DFT results

When a neutral In antisite on the Au site in Ag2AuIn [No. 164] (vs. pure elements, 36 atoms/cell) is calculated with DFT (PBEsol) (remark: doubtful), the defect formation energy is -0.29 eV. When a neutral vacant Pt site (site 2 of 2) in MgPt4ScSi2 [No. 38] (vs. pure elements, 24 atoms/cell) is calculated with r2SCAN+SOC (remark: doubtful: it includes the strain energy of another functional's geometry), the defect formation energy is 2.01 eV. When a neutral vacant Zr site (8-fold site) in CoSi3Zr3 [No. 12] (vs. pure elements, 42 atoms/cell) is calculated with hybrid DFT (HSE06) (remark: doubtful: it includes the strain energy of another functional's geometry), the defect formation energy is 4.27 eV. We ran DFT (PBEsol) on a neutral Ir antisite on the Ti site in Ir2Nb3Ti3 [No. 155] (vs. pure elements, 32 atoms/cell) and found that its defect formation energy is -0.13 eV. When a neutral Al vacancy (next to 4 Al and 4 Ti) in TiRuAl2 [F-43m] (32-atom cell, from the pure elements) is calculated with DFT (LDA) (remark: doubtful: it includes the strain energy of another functional's geometry), the defect formation energy is 1.50 eV. When a neutral vacant N site in Ba2N2Ru [No. 139] (vs. pure elements, 25 atoms/cell) is calculated with SCAN+rVV10 (remark: doubtful: it includes the strain energy of another functional's geometry), the defect formation energy is 2.89 eV. When a neutral Cs interstitial in Bi2CsMg4Sb [No. 123] (vs. pure elements, 32 atoms/cell) is calculated with hybrid DFT (HSE06) (remark: doubtful: it includes the strain energy of another functional's geometry), the defect formation energy is 3.25 eV. When a neutral vacant Al site (next to 2 As and 2 Sb) in Al3As2InSb2 [No. 115] (vs. pure elements, 32 atoms/cell) is calculated with DFT (LDA) (remark: doubtful: it includes the strain energy of another functional's geometry), the defect formation energy is 3.24 eV. We ran PBEsol+D3 on a neutral Cu antisite on the P site (7-fold site) in Ca3Cu2Mg2P4 [No. 164] (vs. pure elements, 33 atoms/cell) (remark: doubtful: it includes the strain energy of another functional's geometry) and found that its defect formation energy is 4.18 eV. We ran hybrid DFT (HSE06) on a neutral Cd antisite on the Hg site in Cd4HgSe6Zn [No. 156] (vs. pure elements, 48 atoms/cell) and found that its defect formation energy is -0.92 eV. When a neutral vacant Cu site in Co4Cu [No. 139] (25-atom supercell, Cu-rich conditions) is calculated with vdW-DF-cx (remark: doubtful: it includes the strain energy of another functional's geometry), the defect formation energy is 1.80 eV. We ran hybrid DFT (HSE06) on a neutral vacant Hf site in HfNZr2 [No. 36] (vs. pure elements, 32 atoms/cell) (remark: doubtful: it includes the strain energy of another functional's geometry) and found that its defect formation energy is 4.31 eV.